Calculated properties

hydroxylated monoclinic HfO2(-111), with 2.3 terminal OH and 2.3 bridging OH per nm², surface Hf atom (bonded to 6 O, and to O of the adsorbate; 1.6 Å below the adsorbate-free surface's top heavy atom) beside the adsorbed product of the step O-SiMe2(NMe2)* + H2O → O-SiMe2(OH)* + HNMe2 (earlier: SiMe2(NMe2)2 binds at O-H and loses NMe2 as HNMe2), coverage 0.76 per nm² | PBEsol ΔSCF on r2SCAN+rVV10 geometries (remark: its lab check passed, but had no case like this; its calibration, in a metal, may not carry over; the product may have lower forms; less sure for a transition metal in a compound) | Hf 4f7/2 binding energy (referenced to the vacuum level of the adsorbate-free surface, calibrated to one measured line) 21.20 eV